Simulation summary

| Crystal | Space group | System | Functional | Remark | Result | experiment |
|---|---|---|---|---|---|---|
| gaseous Ti(C5Me5)2(NH2) | - | from the crystal with space group P21/c, 4 formula units per primitive cell | r2SCAN on an unrelaxed geometry taken from a crystal | - | energy of the S = 3/2 state relative to the S = 1/2 state 338 kJ/mol | - |
| gaseous ZrCl3(NEt2)⁻ | - | doublet, anion of: trichloro(diethylamido)zirconium | ωB97X-D3(BJ) | - | minimum center–ligand bond length r(Zr–Cl) 2.449 Å; longest centre–ligand distance r_max(Zr–Cl) 2.463 Å; Zr–N interatomic distance 2.037 Å; smallest chlorine–zirconium–chlorine angle 101 °; widest Cl–Zr–Cl angle 133 °; smallest chlorine–zirconium–nitrogen angle 99 ° | - |
| SiH₂I₂ adsorbate on a clean CoSi₂(111) substrate ending in a Si/Co/Si trilayer | - | adsorbed without dissociation, 0.91/nm² | vdW-DF2 | not checked against measurements; at best metastable, as a reacted form is lower in r2SCAN+rVV10 | electronic adsorption energy ΔE_ads, exothermic negative -0.44 eV | - |
| a-SiO₂ with a surface OH coverage of 4.1 per nm² | - | reaction C4H11O3Si* + H* → Si(nBu)(OH)3 at a full inhibitor layer of butyltrihydroxysilane (bound by Si(nBu)(OH)3 + H* → SiC4H11O2* + H2O; 2.8 per nm²), 1.45 nm² of surface per supercell | HSE06-D3(BJ)//r2SCAN+rVV10 | r2SCAN+rVV10 missed its lab check on layers' densities and losses; one patch of a glass that a learned potential made; the slab has a lower form | reaction energy to the adsorbed products 1.68 eV; E_rxn, separated final state 3.12 eV; E_des of the gaseous product 1.45 eV | - |
| free pair of neutral hydrogen and yttrium atoms | - | lowest-lying state found, measured from the free-atom dissociation limit | scalar-relativistic r2SCAN | not checked against measurements | energy relative to the separated atoms at R = 1.2 Å 2.654 eV; energy relative to the separated atoms at R = 1.3 Å 0.758 eV; energy relative to the separated atoms at R = 1.4 Å -0.562 eV; energy relative to the separated atoms at R = 1.5 Å -1.460 eV | - |
| monoclinic Pt₃Si | - | - | RPBE//rev-vdW-DF2 | - | formation energy -0.5 eV atom⁻¹ | Pt3Si (phase not stated): formation enthalpy -211 kJ/mol (298 K) |
| unsupported MgO(100) film (NaCl structure, Fm-3m, 8 cation layers) | - | bare surfaces | r2SCAN+rVV10 | not checked against measurements; the k-mesh can miss a band edge | average ionization potential of the two surfaces 5.47 eV; EA (average of both surfaces) 1.21 eV; calculated electronic band gap (counting any surface states) 4.3 eV | - |
| Mo | Im3̄m | Bi_Mo at the unstable stacking fault along the 1/2[11̄1] slip path on (110) | RPBE on r2SCAN geometries | not checked against measurements; the reference site may not be converged | segregation energy at the site closest to the fault plane (negative = bound) -1.021 eV | - |
| OCH(O)NCHO(a) → NCHO(a) + HCOO(a) on the copper (111) surface | - | - | harmonic transition-state theory on RPBE//rev-vdW-DF2 | - | log10 of the forward rate coefficient in s⁻¹ at 200 °C 9.6; log10 of the forward rate coefficient in s⁻¹ at 300 °C 10.3; log10 of the forward rate coefficient in s⁻¹ at 400 °C 10.8; 300 °C reverse rate constant per site at unit coverages, log10(k/s⁻¹) 2.1 | - |
| diamond cubic Si | Fd3̄m | iron on a lattice site, net spin moment: 4 μB for charge 0, 5 μB for charge -1 | DFT-r2SCAN | the spin is unsure; such barriers missed their lab check, and real ones can be far lower | classical activation energy for electron capture at charge 0, from the CC diagram 0.37 eV; nonradiative electron capture barrier in the Marcus approximation, charge state 0 before capture 0.51 eV; Marcus barrier for hole capture in charge state -1 0.34 eV | - |
| stack of amorphous HfO2 on monolayer WS2 | - | interface ID: 1 | TASK | one small model of the interface; the same calculation in HSE06 missed its lab check | valence band offset (VBM of monolayer WS2 less that of amorphous HfO2) 0.72 eV; conduction band offset (CBM of amorphous HfO2 less that of monolayer WS2) 2.82 eV | - |
| gallium zinc oxide (amorphous, 1 Ga per 2 Zn) | - | O atom (bonded to 2 Ga and 2 Zn; 3.30 Å from the defect) at interstitial H (charge -1; as H on metal; nearest metals Zn at 1.6 Å, Zn at 1.7 Å, Zn at 2.9 Å, Ga at 3.0 Å and Zn at 3.2 Å) | LAK on r2SCAN geometries | such values missed their lab check; a learned potential made the glass; usually not the lowest form at this charge | NQCC C_Q for ¹⁷O 4.53 MHz | - |